Calculated properties

Crystal, System, Theory, Remark, Result
"SiO2(101) (α-cristobalite, 4.9 single silanols/nm²)", "band of the Si-O stretch of OH bonded to Si (2 modes per cell) at the reacting site after the step Hf-O-H* + InMe3 → Hf-O-InMe2* + CH4 (earlier: HfCl4 binds at O-H and loses Cl as HCl, then H2O replaces the grafted group's Cl with OH, releasing HCl (three times)), 1.6 nm² cell", PBEsol, "not checked against measurements; noisy force constants; the product may have lower forms; rough, from few k-points", IR intensity per cell summed over both in-plane directions 200 km/mol
otherwise H-terminated Si(110), "band of the Si-H stretch of SiH bonded to three Si (2 modes per cell) beside the reacting site before the step SiH3CH3(g) → SiH3* + CH3* (at two bonded surface atoms (bare Si and bare Si)), 1.3 nm² cell", PBEsol, not checked against measurements, "infrared intensity I⊥ (per cell, field perpendicular to the surface plane) 12 km/mol"